Simulation summary

* B2 TaW: PBEsol shear modulus μ 85 GPa, Young's modulus E 231 GPa